* rhombohedral Ni2NaAs2 in #148: r²SCAN+rVV10 computed band gap 0.00 eV
* orthorhombic ordered Cs1.5K0.5Te in #63: r2SCAN meta-GGA computed band gap 1.95 eV
* rhombohedral SnAgNa3 in #160: r²SCAN+rVV10 computed band gap 0.00 eV
* cubic PtRhLiGe in #216: r2SCAN meta-GGA computed band gap 0.00 eV
* rhombohedral CaBaN in #160: r2SCAN meta-GGA computed band gap 0.00 eV
* tetragonal Pt2MgBa in #140: r2SCAN meta-GGA computed band gap 0.00 eV
* monoclinic NbNaN2 in #8: r²SCAN+rVV10 computed band gap 1.70 eV
* tetragonal Bi2Zn2Rb in #129: r²SCAN+rVV10 computed band gap 0.00 eV